{"compound": "beta-Ga2O3", "space_group": "C2/m", "system": "Be on Ga's site next to a vacancy of Ga, charge -1, spin 1/2, on the Ga site with 4 O at a mean 1.84 Å and the Ga site with 6 O at a mean 2.00 Å, about C1 symmetry, nucleus: Ga with 5 O at 1.87 to 1.99 Å, part of the defect, 3.3 Å from the atom with the most spin", "method": "DFT-HSE06", "remark": "this charge is never the stable one; the ground state is unsure; the isotropic part lacks core polarization", "⁶⁹Ga principal hyperfine coupling constant (smallest in magnitude) [MHz]": -3.47, "intermediate-magnitude principal value of the ⁶⁹Ga hyperfine tensor [MHz]": -4.48, "largest-magnitude principal value of the ⁶⁹Ga hyperfine tensor [MHz]": -4.61}
{"compound": "wurtzite GaN", "system": "Mn_Ga, charge +1, spin 3/2, about Cs symmetry, nucleus: Ga with 4 N at 1.93 to 2.01 Å, 3.21 Å from the atom with the most spin", "method": "DFT-HSE06", "remark": "the isotropic part lacks core polarization", "⁶⁹Ga principal hyperfine coupling constant (smallest in magnitude) [MHz]": 17.2, "intermediate-magnitude principal value of the ⁶⁹Ga hyperfine tensor [MHz]": 17.3, "largest-magnitude principal value of the ⁶⁹Ga hyperfine tensor [MHz]": 20.5}